Computed values

| compound | space group | method | electronic density of states near the Fermi level (within about 0.4 eV) [states/eV per atom] | enthalpy of mixing ΔH_mix from the P42/mnm end members RuO₂ and IrO₂ [meV per atom] |
|---|---|---|---|---|
| IrRu₃O₈ | Immm | vdW-DF3-opt2 | 0.556 | -10.33 |